Computed values

| crystal | system | method | remark | result |
|---|---|---|---|---|
| cyclic surface species [C(C(CH2)(CH3))CHCHC(CH3)(O)CHCH] on Ru(10-11) | - | rev-vdW-DF2 | - | d(C_ads–Ru_surf), shortest 2.13 Å; d(O_ads–Ru_surf), shortest 2.03 Å; maximum C–C bond distance in the adsorbate 1.53 Å; carbon–oxygen bond length in the adsorbate 1.46 Å |
| (2,4-dimethylpentadienyl)(ethylcyclopentadienyl)ruthenium adsorbed on bare RuO2(110) | molecularly adsorbed at 0.85 per nm² | r2SCAN+rVV10 | the slab's magnetism is unchecked; the slab's magnetism is probably much exaggerated | length of the shortest adsorbate-to-surface C-Ru bond 2.22 Å; length of the shortest adsorbate-to-surface H-Ru bond 2.05 Å; largest change in Ru-C bond length on adsorption 0.189 Å; largest change in C-H bond length on adsorption 0.045 Å; largest C-C bond length change, adsorbed minus free molecule -0.015 Å |
| CH2NH2 on the Ru/Si-terminated CsCl-type RuSi(110) surface | - | rev-vdW-DF2 | - | d(C_ads–Ru_surf), shortest 2.18 Å; d(N_ads–Ru_surf), shortest 2.20 Å; carbon–hydrogen bond length in the adsorbate 1.10 Å; carbon–nitrogen bond length in the adsorbate 1.50 Å; nitrogen–hydrogen bond length in the adsorbate 1.02 Å |
| HCOOH/RuAl(110) adsorption system with a bare substrate | molecularly adsorbed at 1.00 per nm² | rev-vdW-DF2 | at best metastable, as a reacted form is lower in r2SCAN+rVV10 | length of the shortest adsorbate-to-surface C-Ru bond 2.06 Å |